Calculated properties

According to r²SCAN+rVV10, triclinic KCaI2Br [P1, no. 1] has an energy of mixing from KCaBr3 and KCaI3 in the R-3 structure of 7.320 meV/atom.